## Co8Mn4Ge3P in Pm-3m
r2SCAN results
K0: 182 GPa